Simulation summary

NaAgMgZnGa$_2$S$_6$ (space group #5)
functional: HSE
theoretical direct band gap: 2.80 eV
ρ: 3.46 g/cm3